Computed values

| Compound | Space group | Case | Functional | Remark | Result |
|---|---|---|---|---|---|
| NbTi₃O₈ | Pmm2, #25 | point defect Va_O⁰ (site 5 of 6), supercell size: 24 atoms | DFT (PBEsol) | - | mean density of states in a window of roughly ±0.4 eV centred on EF 0.433 states/eV per atom |
| Pt3Se2Te4 | Cm | neutral Pt vacancy (next to 1 Se and 5 Te), 27-atom cell | r2SCAN+rVV10 | doubtful: the average over energy may be far from the value at the Fermi level itself, and can even change the other way | mean density of states in a window of roughly ±0.4 eV centred on EF 0.277 states/eV per atom |
| NbMoPd₂Si₂ | Pmn2₁, #31 | - | DFT (PBE) | - | mean density of states in a window of roughly ±0.4 eV centred on EF 0.578 states/eV per atom |
| monoclinic Cr₅Te₈ | - | - | DFT (PBE) | - | mean density of states in a window of roughly ±0.4 eV centred on EF 0.391 states/eV per atom; spin polarization around the Fermi energy 61.64 %; largest single-site spin moment (m_max) 3.046 Bohr magnetons |